First-principles data

With DFT (r2SCAN), we obtain for In3GaB4As6Sb2 in P1 a ρ of 5.718 g/cc, an avg. NN distance rNN of 2.242 Å, a cell length a of 6.698 Å, a b-axis length of 7.604 Å, a c lattice constant of 7.899 Å and an average distance from In to its 4 nearest neighbors of 2.628 Å.

Calculations on MgZnHf2N4 in C2 with hybrid DFT (HSE06) yield a ρ of 7.606 g/cc, an avg. NN distance rNN of 2.058 Å, an average distance from Zn to its 4 nearest neighbors of 2.101 Å and an average distance from Mg to its 4 nearest neighbors of 2.105 Å.

With DFT (r2SCAN), we obtain for TaV4S8 in C2/m a ρ of 4.572 g/cc, an avg. NN distance rNN of 2.374 Å, a cell length a of 11.13 Å, a b-axis length of 7.086 Å, a c lattice constant of 8.039 Å and a conventional-cell β of 132.7 degrees.

Calculations on Ta4Nb2Mo in Cmmm with DFT (r2SCAN) yield a ρ of 13.17 g/cc, an avg. NN distance rNN of 2.688 Å, a cell length a of 5.226 Å, a b-axis length of 8.905 Å, a c lattice constant of 5.448 Å and an average distance from Nb to its 4 nearest neighbors of 2.597 Å.

With DFT (r2SCAN), we obtain for Ru4NiAl3Ge2 in C2/m a ρ of 8.780 g/cc, an avg. NN distance rNN of 2.517 Å, a cell length a of 12.60 Å, a b-axis length of 4.211 Å, a c lattice constant of 5.113 Å and a conventional-cell β of 106.1 degrees.

With DFT (r2SCAN), we obtain for MgCr5Te6Se2 in R3m a ρ of 5.553 g/cc, an avg. NN distance rNN of 2.633 Å, a cell length a of 7.949 Å, a c lattice constant of 19.80 Å, an average distance from Te to its 4 nearest neighbors of 2.744 Å and an average distance from Se to its 4 nearest neighbors of 2.581 Å.

Calculations on V4MoSn in Amm2 with DFT (r2SCAN) yield a ρ of 7.811 g/cc, an avg. NN distance rNN of 2.597 Å, a cell length a of 3.209 Å, a b-axis length of 4.353 Å, a c lattice constant of 12.73 Å and an average distance from Mo to its 8 nearest neighbors of 2.666 Å.

With DFT (r2SCAN), we obtain for W3SeO12 in R-3 a ρ of 7.200 g/cc, an avg. NN distance rNN of 1.847 Å, a cell length a of 5.040 Å, a c lattice constant of 25.87 Å, an average distance from W to its 6 nearest neighbors of 1.904 Å and an average distance from Se to its 6 nearest neighbors of 1.783 Å.

With DFT (r2SCAN), we obtain for Ca2Co2CuO5 in Amm2 a ρ of 4.817 g/cc, an avg. NN distance rNN of 2.014 Å, a cell length a of 3.204 Å, a b-axis length of 3.824 Å, a c lattice constant of 19.22 Å and an average distance from Cu to its 4 nearest neighbors of 1.920 Å.

With DFT (r2SCAN), we obtain for CoCuPt2NiAl5 in Amm2 a ρ of 8.953 g/cc, an avg. NN distance rNN of 2.512 Å, a cell length a of 3.037 Å, a b-axis length of 4.149 Å, a c lattice constant of 20.80 Å and an average distance from Co to its 8 nearest neighbors of 2.515 Å.

With DFT-PBEsol, we obtain for Pd8SnPb3 in Pm a ρ of 12.75 g/cc, an avg. NN distance rNN of 2.742 Å, a cell length a of 5.824 Å, a b-axis length of 4.145 Å, a c lattice constant of 8.590 Å and a conventional-cell β of 90.87 degrees.

With DFT (r2SCAN), we obtain for CdHg5S2Se2Te2 in C2 a ρ of 7.298 g/cc, an avg. NN distance rNN of 2.659 Å, a cell length a of 6.247 Å, a b-axis length of 18.57 Å, a c lattice constant of 6.248 Å and a conventional-cell β of 90.04 degrees.

With r²SCAN+D3(BJ), we obtain for Al2Se3 in Cmc21 a ρ of 4.236 g/cc, an avg. NN distance rNN of 2.396 Å, a cell length a of 3.769 Å, a b-axis length of 19.61 Å, a c lattice constant of 6.171 Å and an average distance from Se to its 3 nearest neighbors of 2.487 Å. Experimentally, Al2Se3 (α) has a density of 3.91 g/cm³.

Calculations on EuIrPt in Imma with DFT-PBEsol yield a ρ of 16.33 g/cc, an avg. NN distance rNN of 2.830 Å, a cell length a of 5.347 Å, a b-axis length of 5.367 Å, a c lattice constant of 7.646 Å and an average distance from Pt to its 6 nearest neighbors of 2.688 Å.

Calculations on SnSiBi2Te6 in P31m with r²SCAN+rVV10 yield a ρ of 6.321 g/cc, an avg. NN distance rNN of 2.723 Å, a cell length a of 7.411 Å, a c lattice constant of 7.349 Å, an average distance from Sn to its 4 nearest neighbors of 2.712 Å and an average distance from Si to its 4 nearest neighbors of 2.524 Å.

With DFT (r2SCAN), we obtain for Zn3Hg3Se4Te2 in Cm a ρ of 6.796 g/cc, an avg. NN distance rNN of 2.544 Å, a cell length a of 7.374 Å, a b-axis length of 12.86 Å, a c lattice constant of 7.054 Å and a conventional-cell β of 90.31 degrees.

With DFT (r2SCAN), we obtain for Ca4TeSF4 in Cmmm a ρ of 3.616 g/cc, an avg. NN distance rNN of 2.509 Å, a cell length a of 5.429 Å, a b-axis length of 12.32 Å, a c lattice constant of 5.436 Å and an average distance from Te to its 20 nearest neighbors of 3.517 Å.

With DFT-PBEsol, we obtain for WSiO4 in I-4m2 a ρ of 7.125 g/cc, an avg. NN distance rNN of 1.816 Å, an average distance from W to its 6 nearest neighbors of 1.995 Å and an average distance from Si to its 6 nearest neighbors of 1.818 Å.

With hybrid DFT (HSE06), we obtain for Cs2RbScF6 in Fm-3m a ρ of 4.015 g/cc, an avg. NN distance rNN of 2.357 Å, a cell length a of 9.451 Å, an average distance from Cs to its 6 nearest neighbors of 3.359 Å and an average distance from Rb to its 6 nearest neighbors of 2.704 Å.

With DFT (r2SCAN), we obtain for La4PtAu2Pb in Cm a ρ of 9.777 g/cc, an avg. NN distance rNN of 3.084 Å, a cell length a of 8.470 Å, a b-axis length of 9.376 Å, a c lattice constant of 12.25 Å and a conventional-cell β of 109.3 degrees.

Calculations on CaSn3GeO9 in C2 with hybrid DFT (HSE06) yield a ρ of 5.053 g/cc, an avg. NN distance rNN of 1.952 Å, a cell length a of 7.662 Å, a b-axis length of 11.38 Å, a c lattice constant of 5.106 Å and a conventional-cell β of 115.2 degrees.

Calculations on Al5Ga3As6Sb2 in Cm with hybrid DFT (HSE06) yield a ρ of 4.418 g/cc, an avg. NN distance rNN of 2.480 Å, a cell length a of 13.46 Å, a b-axis length of 8.175 Å, a c lattice constant of 9.768 Å and a conventional-cell β of 133.5 degrees.

With r²SCAN+D3(BJ), we obtain for Sn6Se11S in Cm a ρ of 5.727 g/cc, an avg. NN distance rNN of 2.691 Å, a cell length a of 37.21 Å, a b-axis length of 3.815 Å, a c lattice constant of 6.600 Å and a conventional-cell β of 93.41 degrees.

Calculations on Mn2VSi in F-43m with DFT-PBEsol (remark: doubtful) yield a ρ of 6.876 g/cc, an avg. NN distance rNN of 2.456 Å, an average distance from Mn to its 8 nearest neighbors of 2.456 Å and an average distance from V to its 8 nearest neighbors of 2.456 Å.

Calculations on MgAg2SiTe2S2 in C2 with DFT (r2SCAN) yield a ρ of 4.697 g/cc, an avg. NN distance rNN of 2.387 Å, a cell length a of 13.36 Å, a b-axis length of 5.871 Å, a c lattice constant of 5.811 Å and a conventional-cell β of 114.3 degrees.

With DFT-PBEsol, we obtain for TaMo3Rh2Co2 in Fmm2 a ρ of 12.00 g/cc, an avg. NN distance rNN of 2.617 Å, a cell length a of 5.402 Å, a b-axis length of 7.532 Å, a c lattice constant of 10.78 Å and an average distance from Mo to its 12 nearest neighbors of 2.682 Å.

Calculations on Au2Ag3Pd5Sn2 in Cm with DFT-PBEsol yield a ρ of 12.49 g/cc, an avg. NN distance rNN of 2.787 Å, a cell length a of 6.004 Å, a b-axis length of 9.192 Å, a c lattice constant of 7.314 Å and a conventional-cell β of 101.8 degrees.

With DFT (r2SCAN), we obtain for MnPtCo2Ni4B8 in Cm a ρ of 8.724 g/cc, an avg. NN distance rNN of 1.939 Å, a cell length a of 7.901 Å, a b-axis length of 6.025 Å, a c lattice constant of 6.776 Å and a conventional-cell β of 125.6 degrees.

With DFT (r2SCAN), we obtain for AlGaSSe2 in Cc a ρ of 3.920 g/cc, an avg. NN distance rNN of 2.288 Å, a cell length a of 6.756 Å, a b-axis length of 11.39 Å, a c lattice constant of 6.758 Å and a conventional-cell β of 111.0 degrees.

Calculations on TiVWFe7Co2 in Cm with DFT-PBEsol yield a ρ of 9.902 g/cc, an avg. NN distance rNN of 2.442 Å, a cell length a of 8.677 Å, a b-axis length of 5.022 Å, a c lattice constant of 6.749 Å and a conventional-cell β of 115.5 degrees.

Calculations on TiPtCo2 in P2_1/m with DFT (r2SCAN) yield a ρ of 11.42 g/cc, an avg. NN distance rNN of 2.456 Å, a cell length a of 4.716 Å, a b-axis length of 4.274 Å, a c lattice constant of 5.219 Å and a conventional-cell β of 94.00 degrees.

With DFT (r2SCAN), we obtain for BaSrCaRuO6 in F-43m (remark: not the ground state) a ρ of 5.422 g/cc, an avg. NN distance rNN of 2.143 Å, a cell length a of 8.272 Å, an average distance from Ba to its 12 nearest neighbors of 2.929 Å and an average distance from Sr to its 12 nearest neighbors of 2.929 Å.